| formula | system | method | remark | piezoelectric coefficient e33 [C/m²] | piezoelectric coefficient e31 [C/m²] | piezoelectric coefficient e15 [C/m²] | e31,f [C/m²] |
|---|---|---|---|---|---|---|---|
| wz-GaN:Mg,Hf with 12.5% Mg and 12.5% Hf as percentages of all cation sites | stress-free, one quasi-random Ga36Mg6Hf6N48 cell, single domain | HSE06 | not checked against measurements | 1.50 | -0.52 | -0.25 | -1.11 |